Simulation summary

crystal, system, functional, remark, change in spin moment of the ferromagnetic slab upon adsorption [μB per molecule]
pristine (0001) facet of Co, "ordered monolayer of the thiol C8H18S (R-SH → RS* + ½ H2, R = octyl), surface density 4.76 molecules per nm², 1 in each cell", r2SCAN+rVV10 on rev-vdW-DF2 geometries, not checked against measurements; uncertain by about 0.2 μB, 0.0